First-principles data

4H-SiC in P63mc, Mg on Si's site next to interstitial H, 4H polytype, charge +1, spin 1, on the quasi-cubic site of Si, about Cs symmetry, nucleus: C with 3 Si at 1.85 to 1.87 Å and 1 Mg at 2.13 Å, with the most spin, mean of 2 alike by r²SCAN on HSE06 geometries (remark: in a test radical the isotropic part was over 25% off the all-electron value) -> isotropic ¹³C hyperfine coupling a 27.3 MHz, axial ¹³C hyperfine coupling b (A∥ = a + 2b) 18.3 MHz